First-principles data

GaAlB₂As₄ [Amm2] by r²SCAN → V/N 18 A^3/atom
ScInS₂ [P6₃/mmc] by PET-OMAD-S (machine-learned potential) → B0 53 GPa
Ta2NbRu6Pt3 [C2/m], at 8 GPa by TM → V/N 14 A^3/atom
Y2CuAu [Fm-3m] by MS0 → V/N 22 A^3/atom
WSn [P6/mmm] by r²SCAN → E_form 0.4 eV/atom
CdIn₂SiN₄ [I-42m], at 10 GPa by MS0 → calculated band gap 0.8 eV
BaSb [C2/m] by LDA (remark: doubtful: it includes the strain energy of another functional's geometry) → E_form -1.0 eV/atom
Cs₂MoOF₅ [I4mm] by LDA → min. optical phonon freq. at Γ (imag. as negative) 72.76 cm^-1